Calculated properties

strontium lutetium oxide [Cmcm], calcium incorporated on the strontium sublattice, site fraction 1/4 by r²SCAN+rVV10 -> energy of substitution -0.1 eV
SrZn<sub>3</sub>Sb<sub>3</sub> [R-3], lead incorporated on the antimony sublattice, site fraction 1/12 by r2SCAN -> energy of substitution 0.9 eV
Ba4Se2IBr [P2/m], Te substituting for Se (site 2 of 2), 1 in 8 by r2SCAN -> energy of substitution 0.7 eV
ordered ZnSe<sub>0.5</sub>Te<sub>0.5</sub> [Cm], bromine incorporated on the tellurium sublattice (site 2 of 3), site fraction 1/9 by LDA (remark: doubtful: it includes the strain energy of another functional's geometry) -> energy of substitution 0.5 eV
In<sub>2</sub>GaP<sub>3</sub> [Pmm2], germanium incorporated on the phosphorus sublattice (site 4 of 4), site fraction 1/12 by HSE06 (remark: doubtful: it includes the strain energy of another functional's geometry) -> energy of substitution 1.9 eV
Ga<sub>5</sub>P<sub>3</sub>Se<sub>3</sub> [Pm], chlorine incorporated on the selenium sublattice (3-fold site), site fraction 1/9 by PBEsol -> energy of substitution 0.8 eV
Ba<sub>2</sub>Pd<sub>6</sub>AlAs [R-3m], gallium incorporated on the aluminum sublattice, site fraction 1/4 by WC (remark: doubtful: it includes the strain energy of another functional's geometry) -> energy of substitution 0.2 eV
Pb<sub>5</sub>SnTe<sub>6</sub> [P2/m], sulfur incorporated on the tellurium sublattice (site 2 of 4), site fraction 1/12 by r2SCAN -> energy of substitution -0.1 eV
Zr<sub>4</sub>ZnInC<sub>2</sub> [P-6m2], gold incorporated on the zinc sublattice, site fraction 1/4 by PBEsol -> energy of substitution -0.8 eV
Ta3Pd [Pm-3n], Au substituting for Pd, 1 in 8 by r2SCAN -> energy of substitution 0.4 eV
PbFAt, germanium incorporated on the lead sublattice in a sheet, site fraction 1/8 by r2SCAN -> energy of substitution 1.8 eV
bismuth monobromide [P-1], tin incorporated on the bismuth sublattice (site 3 of 4), site fraction 1/16 by r²SCAN+D3(BJ) -> energy of substitution 0.9 eV
sanmartinite (zinc tungstate), zirconium incorporated on the tungsten sublattice, site fraction 1/8 by r²SCAN+D3(BJ)-ATM (remark: doubtful: it includes the strain energy of another functional's geometry) -> energy of substitution 1.5 eV
Cd<sub>5</sub>HgO<sub>6</sub> [C2/m], gallium incorporated on the cadmium sublattice (site 2 of 3), site fraction 1/15 by PET-MAD-S 1.6 (machine-learned potential) -> energy of substitution -1.6 eV
CaCuBi [P63mc], Sn substituting for Bi, 1 in 8 by MACE-MPA-0 (machine-learned potential) -> energy of substitution 0.0 eV
pyrite-type SiN<sub>2</sub>, cobalt incorporated on the silicon sublattice, site fraction 1/16 by SevenNet-l3i5 (machine-learned potential) -> energy of substitution 3.3 eV
Ni3InSnSe2 [R-3m], P substituting for Se, 1 in 8 by MACE-MPA-0 (machine-learned potential) -> energy of substitution 0.1 eV
LaYPd2 [P4/mmm], Ni substituting for Pd, 1 in 16 by PET-OMat-S (machine-learned potential) -> energy of substitution 1.1 eV
cesium chromium triiodide [Pbcn], tellurium incorporated on the iodine sublattice (site 1 of 2), site fraction 1/24 by r2SCAN (remark: doubtful: it includes the strain energy of another functional's geometry) -> energy of substitution 1.0 eV
YCu2Al3 [P6/mmm], Ca substituting for Y, 1 in 6 by PET-OMAD-S (machine-learned potential) -> energy of substitution 0.8 eV
SrP2 [P21/c], Sb substituting for P (site 2 of 3), 1 in 24 by PET-OMat-S (machine-learned potential) -> energy of substitution 0.6 eV
wolframite-type magnesium tungstate, scandium incorporated on the magnesium sublattice, site fraction 1/4 by vdW-DF-cx (remark: doubtful: it includes the strain energy of another functional's geometry) -> energy of substitution -1.2 eV
Be<sub>3</sub>CdZn<sub>2</sub>Te<sub>6</sub> [P3m1], bromine incorporated on the tellurium sublattice (site 2 of 6), site fraction 1/24 by r²SCAN+rVV10 (remark: doubtful: it includes the strain energy of another functional's geometry) -> energy of substitution 1.0 eV
corundum-type titanium(III) oxide [R-3c], antimony incorporated on the titanium sublattice, site fraction 1/16 by r²SCAN+D3(BJ)-ATM (remark: doubtful: it includes the strain energy of another functional's geometry) -> energy of substitution 6.9 eV